* Ti3Ni3GeSi2 (space group P-62m), (10-10) surface, 10.5 Å thick film: HSE06 hybrid DFT density of states N(E) averaged over approximately E_F ± 0.2 eV 0.340 states/eV per atom
* NbMo2CrN2 (space group P4mm): r2SCAN meta-GGA (remark: doubtful) density of states N(E) averaged over approximately E_F ± 0.4 eV 0.422 states/eV per atom, spin polarization P close to the Fermi level 10.74 %, maximum local spin moment 2.704 μ_B